Formula	Symmetry	Case	Functional	Phosphorus–manganese bond distance in the defect center [angstrom]
wurtzite GaN	P63mc	Mn on Ga's site next to P on N's site, charge +2, C3v symmetry	PBEsol at r²SCAN's lattice	2.122